{"compound": "K₂RbP", "space_group": "Fm-3m", "system": "P-site S, substitution level 1/8", "method": "DFT (PBEsol)", "remark": "doubtful: the moment doesn't fit the electron count, so bands are partly filled on this k-mesh", "theoretical largest energy gap near the Fermi level [eV]": 0.730, "theoretical energy gap between occupied and unoccupied states [eV]": 0.000}
{"compound": "CrMg₁₁Si₁₂O₃₆", "space_group": "Imm2", "method": "MS-B86bl", "remark": "doubtful", "theoretical largest energy gap near the Fermi level [eV]": 1.300}
{"compound": "Al₄GaInSb₆", "space_group": "P1", "method": "vdW-DF-cx", "theoretical largest energy gap near the Fermi level [eV]": 0.491, "theoretical energy gap between occupied and unoccupied states [eV]": 0.491}
{"compound": "Al₄Ga₃PAs₆", "space_group": "Cm", "system": "Ga-site Cd (next to 2 As and 2 P), substitution level 1/6", "method": "hybrid DFT (HSE06)", "theoretical largest energy gap near the Fermi level [eV]": 1.919, "theoretical energy gap between occupied and unoccupied states [eV]": 0.000}
{"compound": "LaAgSeTe", "space_group": "P21/c", "system": "neutral Se-on-Te antisite, 32-atom cell", "method": "evGW@r2SCAN", "theoretical largest energy gap near the Fermi level [eV]": 1.546, "theoretical energy gap between occupied and unoccupied states [eV]": 1.546}
{"compound": "Zn₃Cd₃S₅Se", "space_group": "P1", "system": "neutral Zn on the Cd site (next to 4 S), supercell of 24 atoms", "method": "DFT (PBEsol)", "remark": "doubtful: it relaxed to a cell whose proportions differ from the given one's by over 8%", "theoretical largest energy gap near the Fermi level [eV]": 1.008, "theoretical energy gap between occupied and unoccupied states [eV]": 1.008}
{"compound": "ordered Ga₀.₇₅Al₀.₂₅As", "space_group": "R3m", "method": "DFT (PBEsol)", "remark": "doubtful: it relaxed to a cell whose proportions differ from the given one's by over 8%", "theoretical largest energy gap near the Fermi level [eV]": 0.607, "theoretical energy gap between occupied and unoccupied states [eV]": 0.607, "lab value": "Ga0.75Al0.25As (alloy, F-43m): band gap 1.81 eV (film, 300 K, direct, reflectivity)"}
{"compound": "Cd2Zn3Te5", "space_group": "Cm", "system": "neutral Te vacancy (site 5 of 5), 30-atom cell", "method": "hybrid DFT (HSE06)", "theoretical largest energy gap near the Fermi level [eV]": 1.910, "theoretical energy gap between occupied and unoccupied states [eV]": 1.910, "lab value": "Cd0.4Zn0.6Te (alloy, zincblende, F-43m): optical gap 1.7 eV (film, direct, thermally evaporated, annealed at 400 C in Ar, UV-VIS-NIR spectroscopy)"}